DFT results

Formula; Space group; Functional; Magnetization M [μB per atom]
ZrBeBC; P-3m1, trigonal; r2SCAN meta-GGA; 0.00
gadolinium rhenium manganese boride (Gd2ReMnB4); P21/m, monoclinic; r2SCAN meta-GGA; 1.40